[r2SCAN + a Boltzmann size-effect model] Pt5AgSi (space group P4/mmm), (001) top surface, current in that plane and perpendicular to [100], single crystal with fully diffuse surfaces (remark: not checked against measurements; its bulk resistivity comes from a calculation that missed its lab check): resistivity at 295 K for a film thickness of 5 nm = 19.3 uOhm cm, resistivity at 295 K for a film thickness of 10 nm = 16.0 uOhm cm, resistivity at 295 K for a film thickness of 20 nm = 14.1 uOhm cm
[r2SCAN + a Boltzmann size-effect model] B2 RuGa (space group Pm-3m), averaged over orientations, single crystal with fully diffuse surfaces (remark: not checked against measurements; its bulk resistivity comes from a calculation that missed its lab check): resistivity at 295 K for a film thickness of 5 nm = 16.1 uOhm cm, resistivity at 295 K for a film thickness of 10 nm = 13.1 uOhm cm, resistivity at 295 K for a film thickness of 20 nm = 11.6 uOhm cm, resistivity at 295 K for a film thickness of 50 nm = 10.8 uOhm cm
[r2SCAN + a Boltzmann size-effect model] L12 NbZn3 (space group Pm-3m), (001) top surface, current along [100], single crystal with fully diffuse surfaces (remark: not checked against measurements; its bulk resistivity comes from a calculation that missed its lab check): resistivity at 295 K for a film thickness of 5 nm = 23.4 uOhm cm, resistivity at 295 K for a film thickness of 10 nm = 18.3 uOhm cm, resistivity at 295 K for a film thickness of 20 nm = 15.1 uOhm cm
[r2SCAN + a Boltzmann size-effect model] PdBi (space group P63/mmc), (10-11) top surface, current in that plane and perpendicular to [-12-10], single crystal with fully diffuse surfaces (remark: not checked against measurements; its bulk resistivity comes from a calculation that missed its lab check): resistivity at 295 K for a film thickness of 5 nm = 22.4 uOhm cm, resistivity at 295 K for a film thickness of 10 nm = 17.1 uOhm cm, resistivity at 295 K for a film thickness of 20 nm = 14.4 uOhm cm
[r2SCAN + a Boltzmann size-effect model] LuOs2Si2 (space group I4/mmm), (111) top surface, current in that plane and perpendicular to [1-10], single crystal with fully diffuse surfaces (remark: not checked against measurements; its bulk resistivity comes from a calculation that missed its lab check): resistivity at 295 K for a film thickness of 5 nm = 26.2 uOhm cm, resistivity at 295 K for a film thickness of 10 nm = 22.0 uOhm cm, resistivity at 295 K for a film thickness of 20 nm = 19.8 uOhm cm
[r2SCAN + a Boltzmann size-effect model] half-Heusler MgAuSn (space group F-43m), (110) top surface, current in that plane and perpendicular to [1-10], single crystal with fully diffuse surfaces (remark: not checked against measurements; its bulk resistivity comes from a calculation that missed its lab check): resistivity at 295 K for a film thickness of 5 nm = 16.6 uOhm cm, resistivity at 295 K for a film thickness of 10 nm = 12.4 uOhm cm, resistivity at 295 K for a film thickness of 20 nm = 9.97 uOhm cm
[r2SCAN + SOC + a Boltzmann size-effect model] ZrNi2Al5 (space group I4/mmm), averaged over orientations, single crystal with fully diffuse surfaces (remark: not checked against measurements; its bulk resistivity comes from a calculation that missed its lab check): resistivity at 295 K for a film thickness of 5 nm = 37.1 uOhm cm, resistivity at 295 K for a film thickness of 10 nm = 27.1 uOhm cm, resistivity at 295 K for a film thickness of 20 nm = 21.6 uOhm cm, resistivity at 295 K for a film thickness of 50 nm = 18.2 uOhm cm
[r2SCAN + a Boltzmann size-effect model] Nb (space group Im-3m), (001) top surface, current along [100], single crystal with fully diffuse surfaces (remark: the phonons aren't converged): resistivity at 295 K for a film thickness of 5 nm = 24.2 uOhm cm, resistivity at 295 K for a film thickness of 10 nm = 21.8 uOhm cm, resistivity at 295 K for a film thickness of 20 nm = 20.6 uOhm cm
[RPBE + a Boltzmann size-effect model] Pd3In (space group Pm-3m), averaged over orientations, single crystal with fully diffuse surfaces (remark: not checked against measurements; its bulk resistivity comes from a calculation that missed its lab check): resistivity at 295 K for a film thickness of 5 nm = 23.3 uOhm cm, resistivity at 295 K for a film thickness of 10 nm = 18.0 uOhm cm, resistivity at 295 K for a film thickness of 20 nm = 15.0 uOhm cm, resistivity at 295 K for a film thickness of 50 nm = 13.2 uOhm cm
[RPBE + a Boltzmann size-effect model] Au2TiAl (space group Fm-3m), (001) top surface, current in that plane and perpendicular to [110], single crystal with fully diffuse surfaces (remark: not checked against measurements; its bulk resistivity comes from a calculation that missed its lab check; the lattice has imaginary phonons at 295 K in one or more functionals): resistivity at 295 K for a film thickness of 5 nm = 63.0 uOhm cm, resistivity at 295 K for a film thickness of 10 nm = 57.0 uOhm cm, resistivity at 295 K for a film thickness of 20 nm = 54.1 uOhm cm
[r2SCAN + a Boltzmann size-effect model] LuPd2Si2 (space group I4/mmm), averaged over orientations, single crystal with fully diffuse surfaces (remark: not checked against measurements; its bulk resistivity comes from a calculation that missed its lab check): resistivity at 295 K for a film thickness of 5 nm = 30.4 uOhm cm, resistivity at 295 K for a film thickness of 10 nm = 24.2 uOhm cm, resistivity at 295 K for a film thickness of 20 nm = 20.9 uOhm cm, resistivity at 295 K for a film thickness of 50 nm = 19.0 uOhm cm
[r2SCAN + a Boltzmann size-effect model] LuNi2Ge2 (space group I4/mmm), (100) top surface, current along [010], single crystal with fully diffuse surfaces (remark: not checked against measurements; its bulk resistivity comes from a calculation that missed its lab check): resistivity at 295 K for a film thickness of 5 nm = 43.7 uOhm cm, resistivity at 295 K for a film thickness of 10 nm = 36.8 uOhm cm, resistivity at 295 K for a film thickness of 20 nm = 33.4 uOhm cm
[r2SCAN + a Boltzmann size-effect model] V3B4 (space group Immm), (011) top surface, current along [100], single crystal with fully diffuse surfaces (remark: not checked against measurements; its bulk resistivity comes from a calculation that missed its lab check): resistivity at 295 K for a film thickness of 5 nm = 17.3 uOhm cm, resistivity at 295 K for a film thickness of 10 nm = 12.9 uOhm cm, resistivity at 295 K for a film thickness of 20 nm = 10.6 uOhm cm
[r2SCAN + a Boltzmann size-effect model] D023 Al3Zr, (001) top surface, current along [100], single crystal with fully diffuse surfaces, D023 structure (remark: not checked against measurements; its bulk resistivity comes from a calculation that missed its lab check): resistivity at 295 K for a film thickness of 5 nm = 17.8 uOhm cm, resistivity at 295 K for a film thickness of 10 nm = 13.8 uOhm cm, resistivity at 295 K for a film thickness of 20 nm = 11.3 uOhm cm
[PBEsol + a Boltzmann size-effect model] Re2C (space group P6_3/mmc), averaged over orientations, single crystal with fully diffuse surfaces (remark: not checked against measurements; its bulk resistivity comes from a calculation that missed its lab check): resistivity at 295 K for a film thickness of 5 nm = 20.3 uOhm cm, resistivity at 295 K for a film thickness of 10 nm = 14.5 uOhm cm, resistivity at 295 K for a film thickness of 20 nm = 11.3 uOhm cm, resistivity at 295 K for a film thickness of 50 nm = 9.38 uOhm cm
[r2SCAN + a Boltzmann size-effect model] Rh (space group Fm-3m), (001) top surface, current in that plane and perpendicular to [110], single crystal with fully diffuse surfaces: resistivity at 295 K for a film thickness of 5 nm = 8.14 uOhm cm, resistivity at 295 K for a film thickness of 10 nm = 6.33 uOhm cm, resistivity at 295 K for a film thickness of 20 nm = 5.37 uOhm cm
[r2SCAN + a Boltzmann size-effect model] δ-AuSn (space group P6_3/mmc), (10-10) top surface, current along [-12-10], single crystal with fully diffuse surfaces (remark: not checked against measurements; its bulk resistivity comes from a calculation that missed its lab check): resistivity at 295 K for a film thickness of 5 nm = 19.8 uOhm cm, resistivity at 295 K for a film thickness of 10 nm = 15.6 uOhm cm, resistivity at 295 K for a film thickness of 20 nm = 13.3 uOhm cm
[r2SCAN + a Boltzmann size-effect model] ScCu2Si2 (space group I4/mmm), (110) top surface, current along [1-10], single crystal with fully diffuse surfaces (remark: not checked against measurements; its bulk resistivity comes from a calculation that missed its lab check): resistivity at 295 K for a film thickness of 5 nm = 23.0 uOhm cm, resistivity at 295 K for a film thickness of 10 nm = 16.4 uOhm cm, resistivity at 295 K for a film thickness of 20 nm = 12.8 uOhm cm
[r2SCAN + SOC + a Boltzmann size-effect model] VRh3 (space group Pm-3m), averaged over orientations, single crystal with fully diffuse surfaces (remark: not checked against measurements; its bulk resistivity comes from a calculation that missed its lab check): resistivity at 295 K for a film thickness of 5 nm = 19.6 uOhm cm, resistivity at 295 K for a film thickness of 10 nm = 15.2 uOhm cm, resistivity at 295 K for a film thickness of 20 nm = 12.8 uOhm cm, resistivity at 295 K for a film thickness of 50 nm = 11.4 uOhm cm
[r2SCAN + a Boltzmann size-effect model] CaZn2Al2 (space group I4/mmm), (110) top surface, current in that plane and perpendicular to [1-10], single crystal with fully diffuse surfaces (remark: not checked against measurements; its bulk resistivity comes from a calculation that missed its lab check): resistivity at 295 K for a film thickness of 5 nm = 19.4 uOhm cm, resistivity at 295 K for a film thickness of 10 nm = 15.3 uOhm cm, resistivity at 295 K for a film thickness of 20 nm = 12.9 uOhm cm
[r2SCAN + a Boltzmann size-effect model] Al4Ca (space group I4/mmm), (101) top surface, current along [010], single crystal with fully diffuse surfaces (remark: not checked against measurements; its bulk resistivity comes from a calculation that missed its lab check): resistivity at 295 K for a film thickness of 5 nm = 33.3 uOhm cm, resistivity at 295 K for a film thickness of 10 nm = 25.6 uOhm cm, resistivity at 295 K for a film thickness of 20 nm = 21.6 uOhm cm
[r2SCAN + a Boltzmann size-effect model] Al8Mo3 (space group C2/m), (111) top surface, current in that plane and perpendicular to [1-10], single crystal with fully diffuse surfaces (remark: not checked against measurements; its bulk resistivity comes from a calculation that missed its lab check; it has a gap in HSE06, so may be no metal): resistivity at 295 K for a film thickness of 5 nm = 583 uOhm cm, resistivity at 295 K for a film thickness of 10 nm = 423 uOhm cm, resistivity at 295 K for a film thickness of 20 nm = 328 uOhm cm
[r2SCAN + a Boltzmann size-effect model] rocksalt SnAs, (001) top surface, current in that plane and perpendicular to [110], single crystal with fully diffuse surfaces (remark: not checked against measurements; its bulk resistivity comes from a calculation that missed its lab check; the phonons aren't converged): resistivity at 295 K for a film thickness of 5 nm = 14.1 uOhm cm, resistivity at 295 K for a film thickness of 10 nm = 11.8 uOhm cm, resistivity at 295 K for a film thickness of 20 nm = 10.6 uOhm cm
[r2SCAN + a Boltzmann size-effect model] CaCu4In (space group F-43m), averaged over orientations, single crystal with fully diffuse surfaces (remark: not checked against measurements; its bulk resistivity comes from a calculation that missed its lab check): resistivity at 295 K for a film thickness of 5 nm = 26.4 uOhm cm, resistivity at 295 K for a film thickness of 10 nm = 20.4 uOhm cm, resistivity at 295 K for a film thickness of 20 nm = 17.3 uOhm cm, resistivity at 295 K for a film thickness of 50 nm = 15.4 uOhm cm